Simulation summary

formula; symmetry; case; method; remark; result
ordered Hf0.5Zr0.5O2; #7; defect pair of hafnium-site gallium and an oxygen vacancy, on the O site with 2 Hf + 1 Zr neighbours at a mean 2.11 Å, net spin 0 μB at charge +1 and 1 μB at charge 0, in a metastable form at charge +1; DFT-r2SCAN; one charge is never the lowest (negative U); "total mass-weighted distortion ΔQ (+1/0) 3.62 amu^½ Å; ΔR_max between charge states +1 and 0 0.29 angstrom"
β-phase Si3N4 (0001) surface with areal densities of 6.0 NH2/nm² and 6.0 NH/nm²; -; "band of the rock of CH2 bonded to C and Ru (mixed with the rock of CH3 bonded to C; twist of CH2 bonded to C and Ru; one mode per cell) at the reacting site after the step Ru(dmbd)(CO)3 → Ru(dmbd)(CO)2* + CO (dmbd = 2,3-dimethylbutadiene), 1.5 nm² cell"; rev-vdW-DF2; "not checked against measurements; the product may have lower forms"; infrared band strength per cell for out-of-plane polarisation 1.2 km/mol
Ba-substituted rocksalt SrO (1 Ba_Sr per 16-f.u. cell); -; stress-free, space group Im-3m, pseudocubic axes a ≤ b ≤ c; r²SCAN+rVV10; not checked against measurements; "lattice parameter a 5.168 angstrom; b-axis length 5.168 angstrom; c 5.168 angstrom; cell volume divided by the number of formula units 34.51 Å³"
baddeleyite (ZrO2); -; defect pair of zirconium-site silicon and zirconium-site strontium, charge -2, C1 symmetry, local vibrational mode: the 2nd highest of 3, mainly a stretch of O-Si; DFT-r2SCAN; the structure may be metastable in r2SCAN; "squared amplitude of the normalised mass-weighted eigenvector on one O atom at a distance of 1.63 Å from the defect Si 0.60; proportion of the vibrational mode's kinetic energy localised on the silicon of the defect 0.30"
(01-12) surface of α-AlF3 at its hexacoordinate site; -; top Al atom (originally bonded to 6 F) carrying 1 py (py = pyridine), 1.92 nm² cell; r²SCAN+rVV10; a state may be metastable; "Bader charge q of the aluminum atom 2.64 e; summed ligand Bader charge 0.08 e; outward displacement of the Al atom -0.04 angstrom; bond length from the Al atom to its nearest bonded surface atom 1.76 angstrom; remaining surface coordination of the Al atom, ligands excluded 5"
amorphous In-Ga-Zn oxide (In:Ga:Zn = 3:2:1); -; O atom (neighbours In at 2.09 Å (which has 6 O), In at 2.12 Å (6 O), In at 2.32 Å (6 O), In at 2.33 Å (5 O)), defect-free, quenched sample 8, 1 eV broadening, energy scale calibrated to ZnO's measured peak; r²SCAN with half a core hole; "not checked against measurements; a learned potential made the glass"; "oxygen K-edge photoabsorption cross section at peak 1 of 3 1.09 Mb; O K-edge absorption cross section at the 2nd of 3 peaks 0.95 Mb; O K-edge absorption cross section at the 3rd of 3 peaks 0.44 Mb"
H interstitial in amorphous Sn-Zn-O (Sn:Zn = 1:2); -; mean over sites, Fermi level at the conduction band minimum, against ½H2; DFT-r2SCAN; "a learned potential made the glass; not checked against measurements; some of its traps are shallow in r2SCAN, and may ionise in a larger cell"; "E_f (q = -1) 0.56 eV; E_f (q = -1, hydride only at q = -1) 1.15 eV"
reaction Si2Cl6* → 2 SiCl3* on Ni-terminated δ-Ni2Si(100) (axes b < a < c) precovered with 13.4 Si per nm²; -; 1.05 nm² cell; r²SCAN+rVV10//rev-vdW-DF2; "not checked against measurements; the surface itself rearranges"; ΔE of reaction with adsorbates at infinite separation -2.18 eV
amorphous oxide with a metal composition of In:Ga:Zn = 5:1:3; -; "In atom (bonded to 5 O; 3.41 Å from the defect) at an O vacancy holding two H (charge 0; as two H on metals; the missing O was bonded to 2 In, 1 Ga and 1 Zn; nearest metals Zn at 2.1 Å, Ga at 2.1 Å, In at 2.2 Å, In at 2.3 Å and In at 3.4 Å)"; DFT-r2SCAN; "such values missed their lab check, which had only other elements; a learned potential made the glass"; "¹¹⁵In quadrupolar coupling constant C_Q 175 MHz; electric field gradient asymmetry parameter 0.81"
bixbyite In2O3; #206; indium-site antimony, S6-symmetric In site, charge +2; r²SCAN + T-matrix; "not checked against measurements; the defect's scattering is probably a little low; a charged defect's resonance can depend on the cell's size"; ν_res, lowest resonant scattering frequency of phonons, sharp or broad, from phase shifts 3.7 THz
Pd2Si; #189; silicon-site lanthanum, the lowest of the inequivalent sites; DFT-r2SCAN; -; "Bader charge on La 1.50 e; atomic magnetic moment of lanthanum 0 μB; defect relaxation volume 24.9 Å³; shortest lanthanum-palladium distance 2.77 angstrom; shortest lanthanum-silicon distance 3.30 angstrom"
EtOH adsorbed on bare Ge(111), with adatoms and rest atoms (2×2); -; coverage 0.60 per nm², intact; r²SCAN+rVV10; this method missed its lab check; adsorption energy, defined as E(adsorbate/surface) − E(surface) − E(free adsorbate) -0.47 eV
clean InP(111)A-2×2; -; "reaction AsH2C(CH3)3(g) → AsHC(CH3)3* + H* (dissociative adsorption; AsHC(CH3)3 goes to the In atom and H to the P atom) at two bonded surface atoms (bare In and bare P), 1.80 nm² cell"; r²SCAN+rVV10; -; "Bader charge of the reacting In atom at the transition state 0.86 e; Bader charge of the reacting P atom at the transition state -0.73 e; Bader charge of the reacting As atom at the transition state 0.30 e; Bader charge of the reacting H atom at the transition state 0.01 e"
gaseous SnMe3(NiPr2); -; name: (diisopropylamido)trimethyltin; ωB97X-D3(BJ); -; zero-point vibrational energy 8.292 eV
a-In-Zn-O (cation ratio In:Zn = 2:1); -; "O atom (of a hydroxyl; neighbours In at 2.18 Å (which has 5 O), In at 2.30 Å (6 O), In at 2.63 Å (6 O); H at 0.978 Å; 0.98 Å from the defect) at interstitial H (charge +1; as a hydroxyl; nearest metals Zn at 2.7 Å, In at 2.7 Å, In at 2.9 Å, Zn at 3.0 Å and In at 3.2 Å), 1 eV broadening, energy scale calibrated to ZnO's measured peak"; r²SCAN with a full core hole; "such values missed their lab check; a learned potential made the glass"; "O K-edge absorption onset at a cross section of 0.25 Mb 533.18 eV; O K-edge XAS centroid (528–548 eV) 538.80 eV; O K-edge XAS peak position (1st of 2 peaks) 536.2 eV; hν at the 2nd of 2 O K-edge absorption maxima 538.8 eV"
α-cristobalite SiO2(101) with 4.9 single silanols per nm²; -; "band of the bend of CH bonded to two C and Hf (mixed with the C-C stretch of CH bonded to two C and Hf; the 2nd highest in wavenumber of 4 such; 6 modes per cell) at the reacting site after the step O-H* + Hf(MeCp)2Me(OMe) → O-Hf(MeCp)2Me* + MeOH, 1.6 nm² cell"; DFT-PBEsol; "not checked against measurements; the product may have lower forms"; infrared band strength per cell for out-of-plane polarisation 25 km/mol
GaN; -; defect pair of gallium-site germanium and gallium-site scandium, charge +1, atom: Ge with 4 N at 1.86 to 1.89 Å, part of the defect; DFT-r2SCAN; -; net Bader charge on Ge in the ground state 2.03 e
interstitial H near the interface of orthorhombic HfO2(100) on amorphous SiO2; -; 6.1 Å into the orthorhombic HfO2 from interface 2, bonded to 1 O at charge +1, bonded to 2 Hf at charge -1; DFT-r2SCAN; "one site in one model; the H stays a proton, with its electrons on the stack's own atoms; its depth differs with its charge; the same calculation in HSE06 missed its lab check"; effective correlation energy U_eff at charge state 0 -3.06 eV
rutile TiO2; P42/mnm; Ni on Ti's site, charge +2, spin 1, about Cs symmetry, nucleus: O with 1 Ni at 1.87 Å and 2 Ti at 1.92 to 2.09 Å, 2.62 Å from the atom with the most spin; DFT-HSE06; "a lower, rearranged state exists; the ground state is unsure"; "isotropic hyperfine parameter a for ¹⁷O -5.78 MHz; anisotropic ¹⁷O hyperfine coupling constant b (A∥ = a + 2b) -2.39 MHz; nuclear quadrupole coupling constant of ¹⁷O -7.77 MHz; asymmetry parameter η 0.32; ∫(ρ↑ − ρ↓) dV over the atom's Voronoi cell 0.044 electrons; PAW-sphere s spin population of the atom 0.002 electrons"
CHOH adsorbed on Ru(10-15) precovered with 1.8 PhEt per nm²; -; 1.69 nm² cell, PhEt: ethylbenzene; rev-vdW-DF2; -; "shortest adsorbate-to-substrate C–Ru bond distance 2.05 angstrom; C–H bond length in the adsorbate 1.11 angstrom; C–O bond length in the adsorbate 1.40 angstrom; O–H bond length in the adsorbate 0.98 angstrom"
amorphous Ga-Zn oxide (Ga:Zn = 5:1); -; "O atom (bonded to 4 Ga; to 3 Ga without the defect; 3.36 Å from the defect) at interstitial H (charge -1; as a hydroxyl; nearest metals Zn at 2.2 Å, Ga at 2.6 Å, Ga at 2.7 Å, Ga at 2.8 Å and Ga at 2.9 Å)"; HSE06 on r²SCAN geometries; "such values missed their lab check; a learned potential made the glass; metals trap two of the electrons; includes a lasting rearrangement of the glass"; ¹⁷O quadrupole coupling constant (C_Q) -3.13 MHz
a-Ga-Zn-O (cation ratio Ga:Zn = 1:1); -; "O atom (bonded to 1 Ga and 2 Zn; 3.07 Å from the defect) at an O vacancy (charge +2; the missing O was bonded to 2 Ga and 1 Zn; nearest metals Zn at 1.6 Å, Ga at 2.2 Å, Ga at 2.6 Å, Zn at 3.2 Å and Ga at 3.3 Å)"; LAK on r²SCAN geometries; "such values missed their lab check; a learned potential made the glass; includes a lasting rearrangement of the glass; the sign means little, as η is near 1"; ¹⁷O quadrupole coupling constant (C_Q) -3.64 MHz
monoclinic HfO2; P21/c; Zr on Hf's site next to interstitial Cu, charge 0, spin 1/2, about C1 symmetry, nucleus: Zr with 7 O at 2.10 to 2.32 Å and 1 Cu at 2.55 Å, part of the defect and with the most spin; PBEsol on HSE06 geometries; "not checked against measurements; this charge is never the stable one"; e²qQ/h (⁹¹Zr) 15.4 MHz
dangling Si bond with mixed Si2O back-bonding and added H, near the interface of Hf0.5Zr0.5O2/SiO2 on Si(001); -; 0.6 Å into the Si from interface 1, the upper (001) face of Si against SiO2; DFT-r2SCAN; "one site in one model; a lower structure may be missing; the same calculation in HSE06 missed its lab check"; "binding energy (positive = bound) relative to interstitial H located 6.5 Å into the Si, with the Fermi level at the Si valence band maximum 2.11 eV; hydrogen binding energy relative to its interstitial position 6.5 Å into the silicon (Fermi energy at the centre of the Si band gap, positive if favourable) 2.61 eV; binding energy with respect to the hydrogen interstitial 6.5 Å deep in the silicon (positive when bound) for a Fermi level at the silicon conduction band edge 2.56 eV"
amorphous oxide with a metal composition of In:Ga:Zn = 2:1:1; -; "O atom (bonded to 3 In; to 3 In and 1 Zn without the defect; 2.42 Å from the defect) at an O vacancy (charge +2; the missing O was bonded to 3 In and 1 Zn; nearest metals In at 2.2 Å, In at 2.4 Å, In at 2.4 Å, Zn at 2.9 Å and Ga at 3.5 Å)"; DFT-r2SCAN; "such values missed their lab check; a learned potential made the glass; includes a lasting rearrangement of the glass"; "¹⁷O quadrupole coupling constant (C_Q) 5.96 MHz; electric field gradient asymmetry parameter 0.32"
GaAs(110), clean surface; -; "band of the antisymmetric deformation of CH3 bonded to Si (mixed with the antisymmetric deformation of CH3 bonded to N; umbrella of CH3 bonded to N; 7 modes per cell) at the reacting site after the step SiMe3(NMe2) → SiMe3* + NMe2*, 1.4 nm² cell"; DFT-PBEsol; the product may have lower forms; mean harmonic wavenumber weighted by IR intensity 1366 1/cm
gas-phase conversion of MoF5I to MoF4I2 via protonolysis by HI with release of HF; -; -; CCSD(T)//ωB97X-D3(BJ); the same calculation in ωB97M-V missed its lab check on transition metals' reaction enthalpies; heat of reaction ΔH at 298 K 5.2 kJ/mol
bare α-Al2O3 (1-102) substrate; -; O atom (bonded to C, and to Al of the surface) of intact adsorbed acetic acid, coverage 0.82 per nm²; PBEsol ΔSCF on r²SCAN+rVV10 geometries; "not checked against measurements; at best metastable, as a reacted form is lower"; chemical shift ΔE_b of the oxygen 1s binding energy relative to oxygen bonded to carbon in AcOH vapour -1.12 eV
Al2SiO5 in the amorphous state; -; reaction Si-O + HCl → Si-Cl + H-O of one molecule with one Si-O bond, at one 1.63 Å bond picked as typical, with the attacked Si bonded to 4 O, and the leaving O to 2 Si at an angle of 137° to the bond; transition-state theory on r²SCAN+rVV10; "not checked against measurements; a learned potential made the glass; other bonds change too; no tunnelling or back reaction"; "log10 of the frequency factor in s⁻¹ at 25 °C, zero-point term included 11.5; log10 of the frequency factor in s⁻¹ at 400 °C, zero-point term included 11.8; log10 of the frequency factor in s⁻¹ at 900 °C, zero-point term included 11.8"
a-In-Zn-O (cation ratio In:Zn = 1:2); -; "Zn atom (bonded to 4 O; 3.90 Å from the defect) at an O vacancy with two H 4.1 and 4.2 Å away (charge 0; as two H on metals; the missing O was bonded to 4 In; the metals nearest to the vacant site are In at 2.3 Å, In at 2.6 Å, In at 2.6 Å, In at 2.8 Å and Zn at 3.0 Å)"; DFT-r2SCAN; "such values missed their lab check; a learned potential made the glass"; "⁶⁷Zn C_Q 14.4 MHz; electric field gradient asymmetry parameter 0.85"
Si2CN4; #41; carbon-site lanthanum; DD-RSH-CAM; "less sure for a partly filled d or f shell; the carriers may be the host's own; a charge may not be stable; this method missed its lab check"; "(−1/−2) CTL above the VBM 5.56 eV; (−1/−2) CTL below the CBM 1.90 eV"
a shorted capacitor of polar (Pca21) Hf0.5Zr0.5O2 (001) on Ti-ended TiN(111) and under RuAl(110); -; 8 cation planes thick, ordered alloy, rock-salt TiN and CsCl-type RuAl strained to fit the film, abrupt single-domain model, polarization counted from cubic fluorite, polarized away from the top interface, at the interface that the polarization points away from; r²SCAN+rVV10; "not checked against measurements; the film became distorted at an interface"; "distance along the interface normal from the film's last cations to the 1st electrode layer 2.68 angstrom; Δz_buckling (first electrode layer) 0.28 angstrom; areal Bader charge density of the nearer half of the electrode 3.71 e/nm²; mean Bader charge q_Bader of the film's outermost O -1.40 e; maximum O–cation rumpling at the film's termination (positive for O outward) 1.53 angstrom"